{"formula": "gaseous ZrCl3(NCO)", "case": "name: trichloro(isocyanato)zirconium", "xc": "r2SCAN-D4//ωB97X-D3(BJ)", "remark": "not checked against measurements", "vertical ionization energy [eV]": 10.80, "adiabatic ionization potential [eV]": 10.72, "vertical electron affinity (VEA) [eV]": 0.96, "EA_ad [eV]": 1.54, "negative-ion vertical detachment energy [eV]": 2.18}
{"formula": "gaseous WO2(OiPr)2", "case": "name: diisopropoxodioxotungsten", "xc": "ωB97M-V//ωB97X-D3(BJ)", "remark": "not checked against measurements", "vertical ionization energy [eV]": 10.34, "adiabatic ionization potential [eV]": 9.73, "EA_ad [eV]": 0.95, "negative-ion vertical detachment energy [eV]": 2.24}
{"formula": "gaseous MgI2", "case": "name: magnesium diiodide", "xc": "ωB97M-V//ωB97X-D3(BJ)", "vertical ionization energy [eV]": 9.72}
{"formula": "gaseous Se(NCO)2", "case": "name: bis(isocyanato)selenium", "xc": "B2GP-PLYP-D3(BJ)//ωB97X-D3(BJ)", "remark": "not checked against measurements", "vertical ionization energy [eV]": 9.17, "adiabatic ionization potential [eV]": 8.76, "vertical electron affinity (VEA) [eV]": 0.20, "EA_ad [eV]": 2.31, "negative-ion vertical detachment energy [eV]": 3.87}
{"formula": "gaseous SO2Br", "case": "name: bromodioxosulfur", "xc": "ωB97M-V//ωB97X-D3(BJ)", "remark": "not checked against measurements", "vertical ionization energy [eV]": 10.73, "IP_ad (cation rearranges during geometry optimization) [eV]": 9.61, "vertical electron affinity (VEA) [eV]": 3.35, "EA_ad [eV]": 4.18, "negative-ion vertical detachment energy [eV]": 4.31}
{"formula": "gaseous MoO2(acac)", "case": "name: (acetylacetonato)dioxomolybdenum", "xc": "B2GP-PLYP-D3(BJ)//ωB97X-D3(BJ)", "remark": "not checked against measurements", "vertical ionization energy [eV]": 7.26, "adiabatic ionization potential [eV]": 6.90, "vertical electron affinity (VEA) [eV]": 0.89}
{"formula": "gaseous RuH2(PF3)4", "case": "name: dihydridotetrakis(trifluorophosphine)ruthenium", "xc": "B2GP-PLYP-D3(BJ)//ωB97X-D3(BJ)", "remark": "not checked against measurements; an electronic state is unsure", "vertical ionization energy [eV]": 10.71}
{"formula": "gaseous Se(vinyl)2", "case": "name: divinylselenium", "xc": "PBE0-D3(BJ)//ωB97X-D3(BJ)", "remark": "not checked against measurements", "vertical ionization energy [eV]": 8.02, "adiabatic ionization potential [eV]": 7.75}
{"formula": "gaseous ZrF3Cl", "case": "name: chlorotrifluorozirconium", "xc": "r2SCAN-D4//ωB97X-D3(BJ)", "vertical ionization energy [eV]": 12.36}
{"formula": "gaseous Hf(SiH3)4", "case": "name: tetrakis(silyl)hafnium", "xc": "r2SCAN-D4//ωB97X-D3(BJ)", "remark": "not checked against measurements", "vertical ionization energy [eV]": 8.53, "IP_ad (cation rearranges during geometry optimization) [eV]": 6.73, "vertical electron affinity (VEA) [eV]": 1.92, "EA_ad [eV]": 2.23, "negative-ion vertical detachment energy [eV]": 2.37}
{"formula": "gaseous HfF3(NH2)", "case": "name: amidotrifluorohafnium", "xc": "r2SCAN-D4//ωB97X-D3(BJ)", "remark": "not checked against measurements", "vertical ionization energy [eV]": 10.37, "adiabatic ionization potential [eV]": 9.81, "EA_ad [eV]": 0.09, "negative-ion vertical detachment energy [eV]": 1.71}
{"formula": "gaseous ZnEt2(thf)", "case": "name: diethyl(tetrahydrofuran)zinc", "xc": "B2GP-PLYP-D3(BJ)//ωB97X-D3(BJ)", "remark": "not checked against measurements", "vertical ionization energy [eV]": 7.94, "adiabatic ionization potential [eV]": 7.06}
{"formula": "gaseous Si(SiMe3)F2", "case": "name: difluoro(trimethylsilyl)silicon", "xc": "PBE0-D3(BJ)//ωB97X-D3(BJ)", "remark": "not checked against measurements", "vertical ionization energy [eV]": 7.78, "vertical electron affinity (VEA) [eV]": 0.81, "EA_ad [eV]": 1.42, "negative-ion vertical detachment energy [eV]": 1.92}
{"formula": "gaseous SOCl", "case": "name: chlorooxosulfur", "xc": "ωB97M-V//ωB97X-D3(BJ)", "remark": "not checked against measurements", "vertical ionization energy [eV]": 9.72, "adiabatic ionization potential [eV]": 9.50, "vertical electron affinity (VEA) [eV]": 1.48}
{"formula": "gaseous Mo(cod)(CO)", "case": "name: carbonyl(1,5-cyclooctadiene)molybdenum", "xc": "ωB97M-V//ωB97X-D3(BJ)", "remark": "not checked against measurements", "vertical ionization energy [eV]": 6.17, "adiabatic ionization potential [eV]": 5.73, "vertical electron affinity (VEA) [eV]": 0.21, "EA_ad [eV]": 0.88, "negative-ion vertical detachment energy [eV]": 1.37}
{"formula": "gaseous SnMe3(Me-amd)", "case": "name: (N,N'-dimethylacetamidinato)trimethyltin", "xc": "PBE0-D3(BJ)//ωB97X-D3(BJ)", "remark": "not checked against measurements", "vertical ionization energy [eV]": 7.31, "adiabatic ionization potential [eV]": 6.96}